DFT results

## dissociation of adsorbed Al(CH3O)(CH3)2 into adsorbed Al(CH3O)(CH3) and CH3 on the Al-terminated (110) surface of D0₂₃ ZrAl3
r²SCAN+rVV10//rev-vdW-DF2 results
remark: the same calculation in rev-vdW-DF2 missed its lab check; no saddle, as the path falls straight to the products; the top lies below the separated reactants or products
ΔE_max of the proposed path vs. adsorbed reactant: -0.07 eV
maximum energy along the proposed reaction path, relative to the gas-phase reactant: -2.23 eV